Simulation summary

When tetragonal Np in P4/nmm, no. 129 is calculated with WC (remark: doubtful), the mean Fermi velocity is 2.106 10⁵ m/s.
When Ba3NiO4 in R-3c is calculated with HSE06 hybrid DFT, the calculated band gap is 3.48 eV.
We ran r2SCAN meta-GGA on Sc3CoRh2Pt6 in C2/m (-2.4% biaxial strain in the (001) plane) and found that its volume is 14.8 Å³/atom.
We ran HISS on monoclinic WMo2Te6 in C2/m, no. 12 and found that its calculated band gap is 0.00 eV.